Calculated properties

Compound  Symmetry  Theory  Formation energy from the elements [eV per atom]
As₂Ga₅N₆Sb₃  #156  MACE-MPA-0 (machine-learned potential)  0.0